Formula & Case & Functional & Remark & Result \\
\hline
the aqueous cleavage of the Si-Si bond of Si(OH)3-SiH(SiH3)2 (a cluster model of silicon) by HF2⁻ & 3 further explicit waters, etchant at 1 mol/L, associative path & ωB97M-V/SMD//B3LYP-D4 & this method missed its lab check & ΔG(separated reactants → reactant complex) at 25 °C 7.9 kJ mol⁻¹; Gibbs energy of activation Δ‡G for TS1 measured from the isolated reactants (formation of the Si-F bond, 25 °C) 46.0 kJ mol⁻¹; Gibbs energy change from the separated reactants to the first intermediate (adduct) at 25 °C 24.0 kJ mol⁻¹; ΔG_TS2 (Si-Si breaking, T = 25 °C, relative to the free reactants) 44.0 kJ mol⁻¹; G(INT2) − G(separated reactants) at 25 °C (bond broken, new group on the center) 5.4 kJ mol⁻¹; ΔG‡ for H transfer via TS3 measured from the separated reactants at 25 °C 20.8 kJ mol⁻¹ \\
water attack on the Si-O bond of Si(OH)₂-O in the Si(OH)₂O(SiH₂O)₂ ring (cluster model for strained SiO₂), aided by NH₃, in aqueous solution & 3 further explicit waters, etchant at 1 mol/L, associative path & ωB97M-V/SMD//B3LYP-D4 & this method missed its lab check & ΔG(separated reactants → reactant complex) at 25 °C 19.4 kJ mol⁻¹; ΔG_TS1 referenced to the separate reactants (Si–O bond making and H transfer, T = 25 °C) 50.0 kJ mol⁻¹; G_rel of the intermediate (adduct, 25 °C, separated reactants as reference) 33.3 kJ mol⁻¹; Gibbs free energy of TS2 (Si–O bond cleavage) relative to the separated reactants at 25 °C 50.4 kJ mol⁻¹; ΔG(separated reactants → product complex) at 25 °C 9.9 kJ mol⁻¹ \\
the aqueous cleavage of the Si-O bond of Si(OH)F2-OH by H3PO4 with H3O⁺ & 3 further explicit waters, etchant at 1 mol/L, its parts already together, associative path & r2SCAN-D4/SMD//B3LYP-D4 & this method missed its lab check & ΔG(separated reactants → reactant complex) at 25 °C 24.1 kJ mol⁻¹; Gibbs energy of activation Δ‡G for TS1 measured from the isolated reactants (formation of the Si-O bond, 25 °C) 44.2 kJ mol⁻¹; Gibbs energy change from the separated reactants to the first intermediate (adduct) at 25 °C 20.9 kJ mol⁻¹; Gibbs energy ΔG of transition state 2 (transfer of hydrogen) relative to the infinitely separated reactants at 25 °C 37.0 kJ mol⁻¹; Gibbs energy ΔG of the 2nd intermediate (addition complex) relative to the infinitely separated reactants at 25 °C 35.4 kJ mol⁻¹; ΔG(TS3, Si–O cleavage) vs. separated reactants at 25 °C 44.1 kJ mol⁻¹ \\
aqueous cleavage of the Si-Ge bond of SiH-Ge at a corner of a ten-atom cage cut from silicon and capped with H, as on a (111) face, with Si elsewhere (a cluster model of SiGe) by HF2⁻ & 3 further explicit waters, etchant at 1 mol/L, associative path & ωB97M-V/SMD//B3LYP-D4 & this method missed its lab check & ΔG(separated reactants → reactant complex) at 25 °C 25.9 kJ mol⁻¹; Gibbs energy of activation Δ‡G for TS1 measured from the isolated reactants (formation of the Si-F bond, 25 °C) 60.4 kJ mol⁻¹; Gibbs energy change from the separated reactants to the first intermediate (adduct) at 25 °C 52.9 kJ mol⁻¹; G(INT2) − G(separated reactants) at 25 °C (bond broken, new group on the center) 72.5 kJ mol⁻¹; ΔG‡ for H transfer via TS3 measured from the separated reactants at 25 °C 73.6 kJ mol⁻¹; ΔG(separated reactants → product complex) at 25 °C -28.3 kJ mol⁻¹ \\
H₃PO₄-aided aqueous reaction of water with the SiGe model cluster Si(GeH₃)₃-GeH₃ that breaks the Si–Ge bond & 3 further explicit waters, etchant at 1 mol/L, direct path with no adduct & LC-ωPBE-D3(BJ)/SMD//B3LYP-D4 & this method missed its lab check & ΔG(separated reactants → reactant complex) at 25 °C 34.0 kJ mol⁻¹; Gibbs free energy change from the separated reactants to the bond-cleaved intermediate bearing a new group on the central atom at 25 °C 141.2 kJ mol⁻¹; free energy at 25 °C of the second activated complex (2 hydrogen transfers) relative to the sum of the individual reactant free energies 140.8 kJ mol⁻¹; ΔG(separated reactants → product complex) at 25 °C 4.6 kJ mol⁻¹ \\
aqueous Si(OH)₂F-OSiH₃ + H₃PO₄ reaction (Si–O cleavage, SiO₂ cluster model) & 6 further explicit waters, etchant at 1 mol/L, associative path & r2SCAN-D4/SMD//B3LYP-D4 & this method missed its lab check & ΔG(separated reactants → reactant complex) at 25 °C 13.9 kJ mol⁻¹; Gibbs energy of activation Δ‡G for TS1 measured from the isolated reactants (formation of the Si-O bond, 25 °C) 38.7 kJ mol⁻¹; Gibbs energy change from the separated reactants to the first intermediate (adduct) at 25 °C 26.8 kJ mol⁻¹; Gibbs energy ΔG of transition state 2 (transfer of hydrogen) relative to the infinitely separated reactants at 25 °C 47.3 kJ mol⁻¹; Gibbs energy ΔG of the 2nd intermediate (addition complex) relative to the infinitely separated reactants at 25 °C 48.6 kJ mol⁻¹; ΔG(TS3, Si–O cleavage) vs. separated reactants at 25 °C 55.9 kJ mol⁻¹ \\
wet-etch step in which aqueous F⁻ breaks the Ti-N bond of TiF₃-NHTi(OH)₃ (a surface cluster model of surface-oxidized titanium nitride) & 3 further explicit waters, etchant at 1 mol/L, a path on which the metal first binds the new group & PBE0-D3(BJ)/SMD//B3LYP-D4 & this method missed its lab check; includes the metal's uptake of water; the metal may hold too few waters; forms with a further bridge, which can be much lower, were left out & ΔG(separated reactants → reactant complex) at 25 °C -59.8 kJ mol⁻¹; Gibbs energy of activation Δ‡G for TS1 measured from the isolated reactants (formation of the Ti-F bond, 25 °C) -37.2 kJ mol⁻¹; intermediate free energy referenced to the free reactants (bond not yet broken, entering group other than water bonded to the metal, 25 °C) -85.1 kJ mol⁻¹; ΔG(separated reactants → product complex) at 25 °C -141.8 kJ mol⁻¹ \\
aqueous cleavage of the Si-Si bond of SiF2-Si on an edge of a ten-atom cage cut from silicon and capped with H, as on a (100) face (a cluster model of silicon) by acid hydrolysis with H3O⁺ & 3 further explicit waters, etchant at 1 mol/L, associative path & PBE0-D3(BJ)/SMD//B3LYP-D4 & this method missed its lab check; probably too high, as the hydronium must stay beside the bond & ΔG(separated reactants → reactant complex) at 25 °C 35.3 kJ mol⁻¹; Gibbs energy change from the separated reactants to the first intermediate (adduct) at 25 °C 73.3 kJ mol⁻¹; Gibbs energy ΔG of the 2nd intermediate (addition complex) relative to the infinitely separated reactants at 25 °C 87.4 kJ mol⁻¹; G_rel of intermediate 3 (bond cleaved, new substituent on the central atom, 25 °C, zero at isolated reactants) 117.1 kJ mol⁻¹; ΔG(separated reactants → product complex) at 25 °C -33.0 kJ mol⁻¹ \\
acid hydrolysis of the In–As bond in the InAs cluster model In(OH)₂(H₂O)-AsH₂ by aqueous H₃O⁺ & 1 further explicit water, etchant at 1 mol/L, hydrolysis & ωB97M-V/SMD//B3LYP-D4 & this method missed its lab check; includes the metal's uptake of water; the metal may hold too few waters; with so few waters the separated reactants lie too high, so the etchant seems too reactive & ΔG(separated reactants → reactant complex) at 25 °C -59.7 kJ mol⁻¹; Gibbs energy of TS1 with respect to the separated reactants at 25 °C, step with 3 H transfers 56.2 kJ mol⁻¹; Gibbs energy of the reaction intermediate referenced to the infinitely separated reactants (bond still intact, nothing newly coordinated to the metal except water, 25 °C) -8.8 kJ mol⁻¹; ΔG(separated reactants → product complex) at 25 °C 3.6 kJ mol⁻¹ \\
aqueous cleavage of the Si-N bond of Si(OSi(OH)3)(OH)2-NHSiH3 (a cluster model of nitride with silica on it) by HF with HCl & 3 further explicit waters, etchant at 1 mol/L, its parts already together, associative path & LC-ωPBE-D3(BJ)/SMD//B3LYP-D4 & this method missed its lab check & ΔG(separated reactants → reactant complex) at 25 °C 0.1 kJ mol⁻¹; ΔG_TS1 referenced to the separate reactants (Si–F bond making and H transfer, T = 25 °C) 17.2 kJ mol⁻¹; G_rel of the intermediate (adduct, 25 °C, separated reactants as reference) -29.3 kJ mol⁻¹; Gibbs free energy of TS2 (Si–N bond cleavage) relative to the separated reactants at 25 °C -1.9 kJ mol⁻¹; ΔG(separated reactants → product complex) at 25 °C -66.4 kJ mol⁻¹ \\
Si–H oxidation in SiH(SiH₃)₂–H (Si cluster model) by H₂O₂(aq) & no further explicit waters, etchant at 1 mol/L, one-step oxidation & LC-ωPBE-D3(BJ)/SMD//B3LYP-D4 & this method missed its lab check & ΔG(separated reactants → reactant complex) at 25 °C 24.5 kJ mol⁻¹; free energy of activation (ΔG‡) measured from the separate reactants for rupture of the Si-H and O-O bonds to give new Si-O and H-O bonds at 25 °C 188.4 kJ mol⁻¹; ΔG(separated reactants → product complex) at 25 °C -393.4 kJ mol⁻¹ \\
HF₂⁻-mediated Ga–O bond cleavage in the Ga(OH)₂(H₂O)-OSi(OH)₃ cluster model of gallium silicate in aqueous solution & 3 further explicit waters, etchant at 1 mol/L, a path on which the metal first binds the new group & ωB97M-V/C-PCM//B3LYP-D4 & this method missed its lab check; includes the metal's uptake of water; the metal may hold too few waters; forms with a further bridge, which can be much lower, were left out & ΔG(separated reactants → reactant complex) at 25 °C -18.3 kJ mol⁻¹; ΔG‡ for H transfer via TS3 measured from the separated reactants at 25 °C -26.9 kJ mol⁻¹ \\
Si-O bond-breaking step in wet etching of SiO₂ (modeled by the Si(OH)F₂-OSiH₃ cluster) by liquid water & 6 further explicit waters, in pure water, associative path & r2SCAN-D4/SMD//B3LYP-D4 & this method missed its lab check & ΔG(separated reactants → reactant complex) at 25 °C 10.1 kJ mol⁻¹; Gibbs energy of activation Δ‡G for TS1 measured from the isolated reactants (formation of the Si-O bond, 25 °C) 24.2 kJ mol⁻¹; Gibbs energy change from the separated reactants to the first intermediate (adduct) at 25 °C 13.7 kJ mol⁻¹; Gibbs energy ΔG of transition state 2 (transfer of hydrogen) relative to the infinitely separated reactants at 25 °C 7.9 kJ mol⁻¹; Gibbs energy ΔG of the 2nd intermediate (addition complex) relative to the infinitely separated reactants at 25 °C 4.1 kJ mol⁻¹; relative Gibbs energy of TS3 (Si-O scission and H transfer, 25 °C, separated reactants = 0) 27.2 kJ mol⁻¹ \\
Si–H oxidation in SiH(GeH₃)₂–H (SiGe model cluster) by ClO⁻(aq) & 3 further explicit waters, etchant at 1 mol/L, multistep oxidation & r2SCAN-D4/SMD//B3LYP-D4 & this method missed its lab check & ΔG(separated reactants → reactant complex) at 25 °C 32.2 kJ mol⁻¹; Gibbs energy of activation Δ‡G for TS1 measured from the isolated reactants (formation of the Si-O bond, 25 °C) 45.3 kJ mol⁻¹; G_rel of the intermediate (adduct, 25 °C, separated reactants as reference) 32.7 kJ mol⁻¹; ΔG of TS2 relative to the separated reactants (H–O formation, Si–H and O–Cl cleavage, 25 °C) 46.0 kJ mol⁻¹; ΔG(separated reactants → product complex) at 25 °C -364.3 kJ mol⁻¹ \\
Ge–Si bond cleavage in Ge(OH)₃-SiH₃ (a cluster model of SiGe) by NH₂O⁻ in aqueous solution & 3 further explicit waters, etchant at 1 mol/L, associative path & PBE0-D3(BJ)/SMD//B3LYP-D4 & this method missed its lab check & ΔG(separated reactants → reactant complex) at 25 °C -17.4 kJ mol⁻¹; Gibbs energy of activation Δ‡G for TS1 measured from the isolated reactants (formation of the Ge-O bond, 25 °C) -0.3 kJ mol⁻¹; Gibbs energy change from the separated reactants to the first intermediate (adduct) at 25 °C 0.7 kJ mol⁻¹; Gibbs free energy of TS2 (Ge–Si bond cleavage) relative to the separated reactants at 25 °C 88.3 kJ mol⁻¹; G(INT2) − G(separated reactants) at 25 °C (bond broken, new group on the center) 77.4 kJ mol⁻¹; ΔG‡ for H transfer via TS3 measured from the separated reactants at 25 °C 75.9 kJ mol⁻¹ \\
aqueous etch step in which H2O, aided by the F⁻ ion, breaks the Si-O bond of the SiO₂ model cluster Si(OSiH₃)₃-OH & 3 further explicit waters, etchant at 1 mol/L, associative path & LC-ωPBE-D3(BJ)/SMD//B3LYP-D4 & this method missed its lab check & ΔG(separated reactants → reactant complex) at 25 °C 20.8 kJ mol⁻¹; ΔG‡(TS1) relative to separated reactants (Si–O formation + 2 H transfers, 25 °C) 72.3 kJ mol⁻¹; Gibbs energy change from the separated reactants to the first intermediate (adduct) at 25 °C 62.0 kJ mol⁻¹; free energy at 25 °C of the second activated complex (2 hydrogen transfers) relative to the sum of the individual reactant free energies 69.7 kJ mol⁻¹; Gibbs energy ΔG of the 2nd intermediate (addition complex) relative to the infinitely separated reactants at 25 °C 58.1 kJ mol⁻¹; ΔG(TS3, Si–O cleavage) vs. separated reactants at 25 °C 60.7 kJ mol⁻¹ \\